DFT results

non-polar orthorhombic (Pbcn) Hf0.5Zr0.5O2 with Sb on 12.5% of the cation sites and compensating vacancies on 3.12% of the O sites, stress-free, one quasi-random Hf14Zr14Sb4O62 cell by r2SCAN+rVV10 => effective coordination number of O 2.9, mean bond length of O 2.091 Å